DFT results

Formula & Space group & System & Method & Remark & Result & experimental value \\
\hline
Ti3TaC & C2/m & V_Ta⁰ defect, simulation box of 30 atoms & DFT-r2SCAN & - & near-Fermi-level density of states (DOS, window half-width ≈ 0.4 eV) 0.923 states/eV per atom & - \\
MgY3Pd2CuAl2 & Amm2 & (010) slab, 18.5 Å slab & rMS-RPBEl & - & near-Fermi-level density of states (DOS, window half-width ≈ 0.2 eV) 0.655 states/eV per atom & - \\
Fr2SnI4 & - & (100)-cut slab, thickness ≈ 12 Å, indices referred to the ordered cell, Cl substituted for the outermost I & DFT-r2SCAN & - & ionization energy 4.7 eV & - \\
Ba2NbMoO6 & Fm-3m & Ga_Mo defect, sublattice concentration 1/4 & DFT-r2SCAN & - & lattice parameter a 8.170 Å; mean dopant-site bond length (CN = 6) 2.050 Å; lattice volume change on a per-atom basis -1.333 % & - \\
BaCu2Al3 & P6/mmm & - & SG4 & - & near-Fermi-level density of states (DOS, window half-width ≈ 0.4 eV) 0.370 states/eV per atom & - \\
Sc2Bi2Sb2Te9 & - & Sb_Sc⁰ defect (site 1 of 2) in a sheet, simulation box of 30 atoms & HSEsol & - & calculated largest energy gap near the Fermi level 1.443 eV; calculated ε(lowest unoccupied) − ε(highest occupied) 1.443 eV & - \\
Mg3HfIn4 & C2/m & Zn substituting for Mg (next to 4 Hf and 8 In), 1 in 12 & DFT-HSE06 & - & substitution energy 0.1 eV & - \\
Hf2NiSi2 & P4/mbm & - & PET-OMat-S (machine-learned potential) & - & bulk elastic modulus 156 GPa & - \\
Nb8Ru & I4/mmm & (101) slab, 9.2 Å slab & r2SCAN+SOC & doubtful: it includes the strain energy of another functional's geometry & surface energy 2.6 J/m² & - \\
Hf6TiN7 & I4/mmm & - & DFT-r2SCAN & - & near-Fermi-level density of states (DOS, window half-width ≈ 0.4 eV) 0.327 states/eV per atom & - \\
Ti4C & R-3m & (10-11) slab, 5.1 Å slab & vdW-DF-cx & - & E_vac − E_F 3.1 eV & - \\
MnCo2Ge & Fm-3m & Al substituting for Mn, 25% Al & PBEsol+DMFT & - & largest long-lived d-shell local moment in the paramagnetic state 3.392 μB; largest instantaneous d-shell magnetic moment 3.572 μB & - \\
WPd12 & Im-3 & W_Pd⁰ defect, simulation box of 26 atoms & r2SCAN+SOC & - & near-Fermi-level density of states (DOS, window half-width ≈ 0.4 eV) 0.847 states/eV per atom & - \\
Y2Ge3 & Immm & (001) slab, 8.3 Å slab & r2SCAN+SOC & - & surface energy 1.8 J/m² & - \\
Ga6Al2NP7 & Pm & neutral Ga vacancy (site 4 of 6), 32-atom cell & DFT-HSE06 & - & calculated ε(lowest unoccupied) − ε(highest occupied) 0.000 eV; maximum local spin moment 0.695 μB & - \\
BaAgSn & P4/nmm & - & SevenNet-l3i5 (machine-learned potential) & - & lowest ω_opt(Γ) (< 0 if imaginary) 29.21 cm⁻¹ & - \\
Sc2InGaN4 & Pmmm & neutral Li interstitial, 32-atom cell, from the pure elements & DFT (LDA) & doubtful: it includes the strain energy of another functional's geometry & E_form 1.2 eV & - \\
GaAlNAs & Pmn21 & (100) surface, 3.5 Å film & DFT-HSE06 & - & calculated smallest direct gap 3.026 eV & - \\
cesium hexachloroselenate & Fm-3m & - & DFT-HSE06 & - & calculated smallest direct gap 3.694 eV & - \\
Cr3CN & Cmcm & O substituting for N, 1 in 6 & DFT-HSE06 & - & near-Fermi-level density of states (DOS, window half-width ≈ 0.4 eV) 0.404 states/eV per atom & - \\
Sr3PbO5 & P-43m & - & MS1 & - & m_h* (harmonic average over directions) 1.574 mₑ & - \\
Zr2TiS3Se3 & - & 2D slab & DFT-r2SCAN & - & CBM depth below vacuum 5.5 eV & - \\
Pt3TeS2Se3 & Cm & S_Se⁰ defect (site 3 of 3), 27-atom supercell, referenced to the pure elements & BEEF-vdW & doubtful: it includes the strain energy of another functional's geometry & E_form -0.1 eV & - \\
TaVSi & P4/nmm & (100) slab, 8.8 Å slab & DFT-HSE06 & doubtful: it includes the strain energy of another functional's geometry & surface energy 3.1 J/m² & - \\
MgCN2 & R-3m & As substituting for C, 1 in 8 & BEEF-vdW & - & cell spin magnetic moment 0.999 μB; maximum local spin moment 0.225 μB & - \\
Al2AsBi & I-42d & (110) surface, 8.5 Å film & MS0 & - & calculated band-gap energy 1.1 eV & - \\
Pd3CuGa2 & P4/mmm & (101) slab, 11.7 Å slab & DFT-r2SCAN & - & near-Fermi-level density of states (DOS, window half-width ≈ 0.2 eV) 0.343 states/eV per atom & - \\
Pb6STe5 & P-1 & neutral Pb vacancy (next to 2 S and 4 Te), 24-atom cell, from the pure elements & PET-MAD-S 1.6 (machine-learned potential) & - & E_form 1.2 eV & - \\
Al5As3Sb2 & Imm2 & - & HISS & - & calculated band-gap energy 1.6 eV & - \\
Ta4Nb2C3 & P31m & Ta_Nb⁰ defect, simulation box of 27 atoms & r2SCAN+SOC & - & near-Fermi-level density of states (DOS, window half-width ≈ 0.4 eV) 0.244 states/eV per atom & - \\
cobalt ditelluride & C2/m & - & DFT-r2SCAN & - & formation energy -0.2 eV atom⁻¹ & CoTe2 (Pnnm): formation enthalpy -19.5 kcal/mol, or -0.282 eV/atom (measured at 603-723 K, corrected to 298 K with estimated heat capacity change, emf cell) \\
ScCu8Sn3 & P3m1 & Sn_Cu⁰ defect (site 2 of 4), 36-atom supercell, referenced to the pure elements & PET-OMat-S (machine-learned potential) & - & E_form 0.8 eV & - \\